Computed values

Rb2GeTeO6 in R3 / r²SCAN / E_form: -1.60 eV atom⁻¹
Hf6ScLu2 in C2/m / r²SCAN / calculated E_gap: 0.00 eV
Mg3Tb2La3 in Pn-3m / GGA-PBE (remark: 4f levels left out) / calculated E_gap: 0.00 eV
NbI4 in P21/c / HSE / calculated smallest direct band-gap energy Eg,dir: 1.24 eV
LuOHCl2 in P21/m / r2SCAN+D4 / energy relative to the most stable decomposition products: -8 meV atom⁻¹
LiBeSO4F in Cc / r²SCAN / E_form: -2.28 eV atom⁻¹
FeMn2Cl6 in P42/mnm / r2SCAN+U+rVV10 / net magnetization: 0.00 μB per atom
Ag4SrSi2 in Cmmm / r²SCAN / bulk modulus B: 82 GPa
SnPtNb in F-43m / GGA-PBE / largest atom-resolved magnetic moment: 0.61 μ_B / volume magnetization μ0M: 0.17 T / magnitude of the spin polarization at the Fermi level: 71 % / E(lowest non-FM order) − E(FM): 29 meV per magnetic atom
AgV2S4 in C2/m / r²SCAN / calculated E_gap: 0.00 eV
CoO in P63/mmc / r2SCAN+U+rVV10 / calculated E_gap: 2.12 eV
ScNdRb2Se4 in R3m / HSE (remark: 4f levels left out) / calculated E_gap: 2.44 eV
Tl7Mn2F11 in Pmm2 / r2SCAN+U / E_form: -2.22 eV atom⁻¹
SnNb2Ti2 in R-3m / r²SCAN / largest atom-resolved magnetic moment: 0.78 μ_B / volume magnetization μ0M: 0.00 T / magnitude of the spin polarization at the Fermi level: 0.0 % / E(lowest non-FM order) − E(FM): -29 meV per magnetic atom
Co2NiNa3O6 in C2/m / r²SCAN / V/N: 9.4 Å³ per atom
Th2PaTc2 in R-3 / r²SCAN / E_form: -0.19 eV atom⁻¹
CrCsCl2F in I4/mcm / r2SCAN+rVV10 / E_form: -2.21 eV atom⁻¹
MnK2F5 in P-1, bands: r2scan / constrained RPA (on r2SCAN's bands without spin) / partially screened Coulomb interaction U of the frontier d bands (cRPA): 7.0 eV / cRPA Hund's coupling J for the frontier d bands: 0.53 eV / correlation strength U/W of the frontier d bands from constrained RPA: 3.30 / energy needed to transfer an electron from one ion to another, normalized by its orbitals' broadening from hopping: 28.38
β-CuRbC2 / HSE / calculated E_gap: 3.13 eV
Pt2HgI6 in C2/c / r2SCAN+rVV10 / density ρ: 6.76 g/cc / energy relative to the most stable decomposition products: 43 meV atom⁻¹ / atomization energy per atom: 2.59 eV atom⁻¹
AlZnTa in P4122 / r²SCAN / E_form: -0.33 eV atom⁻¹
BaSi3P2Se4 in C2 / r²SCAN / density ρ: 3.95 g/cc / energy relative to the most stable decomposition products: 32 meV atom⁻¹ / atomization energy per atom: 4.08 eV atom⁻¹
PdLa2H2O2 in Cmce / r²SCAN / V/N: 15.0 Å³ per atom
NaCaAs in F-43m / an optimally tuned hybrid (PBE-based, with a spin-orbit correction) / calculated optimally tuned hybrid-functional separation between the lowest direct gap and the fundamental gap: 0.02 eV